Simulation summary

Task: estimate the DFT-PBEsol result for Zn2CdHgS3Se (space group Pm).
Answer: theoretical Eg 0.51 eV

Q: What does evGW@r2SCAN give for ordered In0.25Al0.75P0.5Sb0.5 (space group Cmm2)?
A: The theoretical Eg is 1.24 eV.

Task: estimate the DFT-r2SCAN result for Li4BaSb2 (space group R-3m) (on the lattice of Li4BaAs2).
Answer: theoretical Eg 0.48 eV

Task: estimate the HISS result for Ge3S5Te (space group P31m).
Answer: theoretical Eg 1.00 eV

Task: estimate the DFT-HSE06 result for SnGe3S8 (space group P1).
Answer: theoretical Eg 2.96 eV

Q: What does DFT-HSE06 give for NiAg3 (space group C2/m)?
A: The theoretical Eg is 0.00 eV.

Q: What does rVV10 give for YHCl2 (space group P63/mmc)?
A: The theoretical Eg is 4.02 eV.

Task: estimate the DFT-r2SCAN result for MgPdZn2 (space group P4/mmm).
Answer: theoretical Eg 0.00 eV

Q: What does LDA (VWN) give for NbFe2Ni (space group P4/mmm) (at 2.5 GPa)?
A: The theoretical Eg is 0.00 eV.

Task: estimate the RS-DDH result for Ga2AlPAs2 (space group P3m1) (ε_biax = +1.5% in the (0001) plane, all other strains zero).
Answer: theoretical Eg 1.50 eV

Task: estimate the PBEsol+DMFT result for TiMoSi2C4 (space group P3m1) (under 4 GPa pressure).
Answer: theoretical Eg 0.00 eV

Task: estimate the GW (G₀W₀@r2SCAN) result for Cu3TaS3Se (space group R3m).
Answer: theoretical Eg 2.70 eV

Task: estimate the DFT-PBEsol result for InAl2P3 (space group Immm) (constrained to the GaAl2P3 lattice).
Answer: theoretical Eg 0.00 eV

Q: What does MGGAC give for SrZrSi2O7 (space group C2)?
A: The theoretical Eg is 5.47 eV.

Task: estimate the DFT-HSE06 result for Ta2WRu3 (space group Amm2).
Answer: theoretical Eg 0.00 eV

Q: What does DFT-r2SCAN give for NbZr2C (space group Cmcm) (+1% biaxial strain in the (010) plane)?
A: The theoretical Eg is 0.00 eV.